KScTe2 in R-3m by r²SCAN+rVV10 → net magnetic moment 0.00 μB/atom